Calculated properties

1. HfTe [P4/nmm, No. 129]: rVV10 average volume per atom 25.8 A^3/atom
2. VFe$_2$Ni$_3$ [P4/mmm, No. 123]: SevenNet-0 (machine-learned potential) average volume per atom 11.5 A^3/atom
3. PdCd$_3$ [P6$_3$/mmc, No. 194]: PET-OMat-S (machine-learned potential) average volume per atom 20.8 A^3/atom
4. Sr$_4$Ti$_4$O$_{11}$ [Pmm2, No. 25]: SevenNet-0 (machine-learned potential) average volume per atom 13.0 A^3/atom